First-principles data

According to DD-PBE0 on HSE06 geometries, a Zn antisite on the In site (Zn_In) in InGaZnO4 (space group P2/m, #10) (Ga and Zn ordered in rows, charge +1, spin 1, on the In site with 6 O at a mean 2.19 Å, about Cs symmetry, nucleus: In with 6 O at 2.16 to 2.23 Å, 3.86 Å from the atom with the most spin, mean of 2 alike) has a CQ(¹¹⁵In) of 149 MHz and a Voronoi spin population of the atom of -0.002 electrons.
At the r²SCAN on HSE06 geometries level, a Mn-for-In substitution (Mn_In) in bixbyite In2O3 (space group Ia-3, #206) (charge 0, spin 2, on the In site with 6 O at a mean 2.19 Å, about C2 symmetry, nucleus: In with 6 O at 2.10 to 2.23 Å, 3.87 Å from the atom with the most spin, mean of 2 alike) (remark: the sign means little, as η is near 1) shows a CQ(¹¹⁵In) of 128 MHz.